DFT results

Task: estimate the PBEsol+DMFT result for a neutral Nb-on-Ti antisite in TiNbFe4 (space group F-43m) (24-atom cell).
Answer: long-time d-shell moment in the paramagnet (maximum over sites) 0.842 μ_B and largest instantaneous d-shell magnetic moment 2.004 μ_B

Task: estimate the DFT (PBEsol) result for the (110) surface of SmTl (space group No. 221) (thickness t = 8.2 Å) (remark: doubtful: the cells may differ in a second way, such as a distortion that only some of them made, so their differences needn't come from the stated change).
Answer: workfunction 3.42 eV

Q: What does AM05 give for Bi substituting for Te in FrKAg2Te2 (space group P-3m1) (1 in 8) (remark: doubtful: it includes the strain energy of another functional's geometry)?
A: The energy of substitution is 1.73 eV.

Q: What does hybrid DFT (HSE06) give for the neutral H interstitial in TaW7 (space group No. 115) (in the tungsten-rich limit, using a cell of 32 atoms) (remark: doubtful: it includes the strain energy of another functional's geometry)?
A: The energy of formation is 0.06 eV.

Q: What does DFT (PBEsol) give for Sb substituting for Nb in Ca5NbN4F2 (space group Amm2) (1 in 4)?
A: The density of states within about 0.4 eV of the Fermi energy is 0.202 states/eV per atom.

Task: estimate the PBEsol+D3 result for neutral antisite Ga on the As sublattice (site 1 of 3) in GaAl5As4Sb2 (space group No. 3) (supercell size: 24 atoms, reference: pure elements) (remark: doubtful: it includes the strain energy of another functional's geometry).
Answer: energy of formation 2.12 eV

Task: estimate the PET-OMat-S (machine-learned potential) result for Hf at the Sr position (next to 3 Mg and 9 Sr) in Sr5Mg (space group No. 155) (substitution level 1/20).
Answer: energy of substitution 2.30 eV

Q: What does DFT (r2SCAN) give for the (100) surface of Mg2V3O8 (space group No. 12) (thickness t = 14.6 Å)?
A: The highest spin magnetic moment among all atomic sites is 0.874 μ_B.

Q: What does SevenNet-l3i5 (machine-learned potential) give for the (010) surface of BaPd2Ga (space group No. 59) (thickness t = 13.9 Å)?
A: The γ_surf is 0.87 J/m2.

Task: estimate the hybrid DFT (HSE06) result for BeZnCd8S4Te6 (space group No. 6).
Answer: calculated band gap 0.98 eV

Q: What does DFT-LDA give for the neutral Li interstitial in Ga5Al2P7 (space group No. 160) (42-atom supercell) (remark: doubtful)?
A: The total magnetic moment per cell is 0.000 μ_B and the highest spin magnetic moment among all atomic sites is 0.000 μ_B.

Task: estimate the hybrid DFT (HSE06) result for Sb at the vanadium position in VMoN2 (space group No. 187) (substitution level 1/9) (remark: doubtful: it includes the strain energy of another functional's geometry).
Answer: energy of substitution 7.45 eV

Task: estimate the DFT-LDA result for Zr2I2BrCl (space group No. 1) (remark: doubtful: it includes the strain energy of another functional's geometry).
Answer: mixing enthalpy with respect to Cm ZrICl and Cm ZrIBr 1.699 meV/atom

Q: What does hybrid DFT (HSE06) give for the neutral P self-interstitial in BaMnPF (space group No. 129) (32-atom supercell)?
A: The density of states within about 0.4 eV of the Fermi energy is 0.210 states/eV per atom, the spin polarization ratio near the Fermi energy is 19.08 % and the highest spin magnetic moment among all atomic sites is 3.454 μ_B.

Task: estimate the hybrid DFT (HSE06) result for a neutral H interstitial in Cd2Zn3Te5 (space group Cm) (30-atom cell, from the pure elements).
Answer: energy of formation 2.17 eV

Task: estimate the rVV10 result for WSnS2Se2 (space group No. 8).
Answer: density of states within about 0.2 eV of the Fermi energy 0.324 states/eV per atom, G_H 11.58 GPa, Young's modulus E in the Hill approximation 30.43 GPa and ν_VRH 0.314

Q: What does SOGGA give for the (010) surface of BaSI (space group No. 12) (thickness t = 12.7 Å)?
A: The valence band maximum below the vacuum level is 4.47 eV.

Q: What does DFT-LDA give for P substituting for C (next to 3 Hf and 3 Zr) in Hf2Zr3C2N3 (space group R3m) (1 in 8)?
A: The density of states within about 0.4 eV of the Fermi energy is 0.255 states/eV per atom.

Task: estimate the DFT (r2SCAN) result for Ir2Si (space group No. 62).
Answer: density of states within about 0.4 eV of the Fermi energy 0.452 states/eV per atom

Task: estimate the r2SCAN-L result for the neutral Ba vacancy (site 2 of 2) in BaPdTe (space group No. 187) (36-atom supercell).
Answer: calculated ε(lowest unoccupied) − ε(highest occupied) 0.000 eV

Q: What does DFT (PBEsol) give for Sc4Cu4Al4In3Sn (space group No. 71)?
A: The compression modulus is 92 GPa.

Task: estimate the hybrid DFT (HSE06) result for Zn at the In position (site 1 of 3) in In3Ga3B2As8 (space group No. 6) (substitution level 1/6) (remark: doubtful: it includes the strain energy of another functional's geometry).
Answer: energy of substitution 0.28 eV

Q: What does DFT (r2SCAN) give for Al at the Zn position in NbPd5Zn (space group No. 123) (substitution level 1/4)?
A: The density of states within about 0.4 eV of the Fermi energy is 0.201 states/eV per atom.

Task: estimate the DFT-LDA result for a two-dimensional (2D) nanosheet of TiMo4S8Se2 (space group No. 8) (2-layer stack).
Answer: calculated band gap 0.00 eV